First-principles data

| crystal | space group | case | theory | remark | magnetization M [μ_B/atom] |
|---|---|---|---|---|---|
| Mn2Co3PtNi2 | Pmm2 | - | DFT-LDA | - | 1.30 |
| Co2IrPt3Rh2 | Fmmm, #69 | constrained to the IrRh2Co2Ni3 lattice | DFT (PBEsol) | doubtful | 0.51 |